Calculated properties

| Formula | System | Theory | Remark | Result |
|---|---|---|---|---|
| uncovered (111) face of copper | C atom (bonded to O and Co, and to Cu of the surface; one of 4 alike) of intact adsorbed dicobalt hexacarbonyl tert-butylacetylene, adsorbate coverage of 0.67 per nm² | r²SCAN ΔSCF on r²SCAN+rVV10 geometries | not checked against measurements; partly dissociated, with a bond stretched by over 18% | core-level C 1s binding-energy shift (relative to C bonded to O and Co in gaseous CCTBA, a mean over 6 such atoms, after adding the adsorbate-free surface's work function) -2.48 eV; initial-state part of the C 1s shift (relative to C bonded to O and Co in gaseous CCTBA, a mean over 6 such atoms, after adding the adsorbate-free surface's work function) 0.14 eV; final-state (screening) part of the C 1s shift (relative to C bonded to O and Co in gaseous CCTBA, a mean over 6 such atoms, after adding the adsorbate-free surface's work function) -2.62 eV |
| non-crystalline Ga-Zn oxide of metal composition Ga:Zn = 1:1 | O atom (bonded to 1 Ga and 3 Zn at 1.91 to 2.29 Å), undefected host, quenched structure no. 3 | r2SCAN meta-GGA | such values missed their lab check; a learned potential made the glass | ¹⁷O C_Q 3.86 MHz; EFG asymmetry parameter η 0.46 |